Computed values

| Crystal | Case | Functional | Remark | Result |
|---|---|---|---|---|
| isolated system of one neutral hydrogen atom and one neutral lead atom | lowest electronic state found, head-on collision, by centre-of-mass energy | scalar-relativistic LDA | not checked against measurements | apsis of the collision at 300 eV 0.3869 Å; apsis of the collision at 1000 eV 0.2305 Å; apsis of the collision at 3000 eV 0.1341 Å |
| isolated system of one neutral nitrogen atom and one neutral tin atom | lowest electronic state found, head-on collision, by centre-of-mass energy | scalar-relativistic MP2 | not checked against measurements | apsis of the collision at 1000 eV 0.4487 Å; apsis of the collision at 3000 eV 0.2872 Å |
| isolated system of one neutral ruthenium atom and one neutral xenon atom | lowest electronic state found, head-on collision, by centre-of-mass energy | scalar-relativistic Hartree-Fock | not checked against measurements | apsis of the collision at 1000 eV 0.720 Å; apsis of the collision at 3000 eV 0.518 Å |
| isolated system of one neutral fluorine atom and one neutral osmium atom | lowest electronic state found, head-on collision, by centre-of-mass energy | scalar-relativistic MP2 | not checked against measurements | apsis of the collision at 300 eV 0.698 Å |
| isolated system of one neutral aluminum atom and one neutral cesium atom | lowest electronic state found, head-on collision, by centre-of-mass energy | scalar-relativistic LDA | not checked against measurements | apsis of the collision at 1000 eV 0.552 Å; apsis of the collision at 3000 eV 0.370 Å |
| isolated system of one neutral sulfur atom and one neutral thallium atom | lowest electronic state found, head-on collision, by centre-of-mass energy | scalar-relativistic ωB97M-V | not checked against measurements | apsis of the collision at 300 eV 0.848 Å; apsis of the collision at 1000 eV 0.609 Å; apsis of the collision at 3000 eV 0.4257 Å |
| an isolated pair of neutral P and Sb atoms | lowest electronic state found, head-on collision, by centre-of-mass energy | scalar-relativistic CCSD(T) | not checked against measurements | apsis of the collision at 1 eV 1.766 Å; apsis of the collision at 3 eV 1.702 Å; apsis of the collision at 10 eV 1.559 Å; apsis of the collision at 30 eV 1.348 Å; apsis of the collision at 100 eV 1.055 Å; apsis of the collision at 300 eV 0.806 Å |
| isolated system of one neutral niobium atom and one neutral palladium atom | lowest electronic state found, head-on collision, by centre-of-mass energy | scalar-relativistic ωB97M-V | not checked against measurements | apsis of the collision at 1 eV 1.842 Å; apsis of the collision at 3 eV 1.744 Å; apsis of the collision at 10 eV 1.573 Å; apsis of the collision at 30 eV 1.375 Å; apsis of the collision at 100 eV 1.133 Å; apsis of the collision at 300 eV 0.912 Å |
| an isolated pair of neutral O and Si atoms | lowest electronic state found, head-on collision, by centre-of-mass energy | scalar-relativistic LDA | not checked against measurements | apsis of the collision at 1 eV 1.113 Å; apsis of the collision at 3 eV 1.090 Å; apsis of the collision at 10 eV 1.027 Å; apsis of the collision at 30 eV 0.916 Å; apsis of the collision at 100 eV 0.722 Å; apsis of the collision at 300 eV 0.4965 Å |
| isolated system of one neutral phosphorus atom and one neutral yttrium atom | lowest electronic state found, head-on collision, by centre-of-mass energy | scalar-relativistic MP2 | not checked against measurements; less sure, as one determinant describes the pair poorly | apsis of the collision at 30 eV 1.314 Å |
| an isolated pair of neutral Si and Se atoms | lowest electronic state found, head-on collision, by centre-of-mass energy | scalar-relativistic Hartree-Fock | not checked against measurements | apsis of the collision at 1000 eV 0.4954 Å; apsis of the collision at 3000 eV 0.3252 Å |
| an isolated pair of neutral Ga and Ge atoms | lowest electronic state found, head-on collision, by centre-of-mass energy | scalar-relativistic MP2 | not checked against measurements | apsis of the collision at 1 eV 1.793 Å; apsis of the collision at 3 eV 1.684 Å; apsis of the collision at 10 eV 1.486 Å; apsis of the collision at 30 eV 1.258 Å; apsis of the collision at 100 eV 1.004 Å; apsis of the collision at 300 eV 0.798 Å |